First-principles data

r2SCAN+rVV10 predicts that a free-standing (011) film of 8 cation layers cut from polar orthorhombic (Pca21) ZrO2 (polar axis c, with 1 × (O replaced by 2 F) on each face per 38 Å² cell, faces named by its polarization as cut) (remark: not checked against measurements) has a relative energy of the parent bulk polymorph, referenced to bulk monoclinic P21/c of 34.8 meV per cation. LDA on r2SCAN+rVV10 geometries predicts that an isolated slab with 2 metal-atom layers built from bulk P21/c Hf0.5Zr0.5O2 in the (001) orientation (Hf and Zr in alternate planes, bare) (remark: not checked against measurements) has a relative energy of the parent bulk polymorph, referenced to bulk monoclinic P21/c of 0.3 meV per cation. r2SCAN+rVV10 predicts that a free-standing (101) film of 8 cation layers cut from polar orthorhombic (Pmn21) HfO2 (indexed on a 3.4 × 5.1 × 3.8 Å cell, bare, faces named by its polarization as cut) (remark: not checked against measurements) has a relative energy of the parent bulk polymorph, referenced to bulk monoclinic P21/c of 109.9 meV per cation.